Calculated properties

Q: What does DFT-PBEsol give for AlMn in P4/mmm (+2.4% biaxial strain in the (001) plane, other dimensions held) (remark: not the ground state)?
A: The net magnetic moment is 0.00 μB/atom.

Task: estimate the DFT-PBEsol result for Cd2Zn2S3Te in R3m.
Answer: volume 23.9 Å³/atom

Q: What does rev-vdW-DF2 give for SeO2 in P212121 (at a pressure of 3 GPa)?
A: The mean electron effective mass is 0.73 m_e.

Task: estimate the RPA@r²SCAN result for ScSi2 in Fm-3m.
Answer: formation energy 0.19 eV/atom

Q: What does DFT-HSE06 give for the calcium hafnium selenide Ca3Hf2Se7 in I4/mmm?
A: The computed smallest direct gap is 1.195 eV.

Task: estimate the DFT-r2SCAN result for the cobalt silicide Co2Si in P-62m.
Answer: net magnetic moment 0.74 μB/atom

Q: What does N12 give for the indium manganese zinc fluoride In2MnZnF6 in Fm-3m (-3% [110] uniaxial strain, lateral dimensions fixed)?
A: The net magnetic moment is 0.50 μB/atom.

Task: estimate the DFT-r2SCAN result for BaMn2PBi in I4mm (remark: not the ground state).
Answer: net magnetic moment 0.93 μB/atom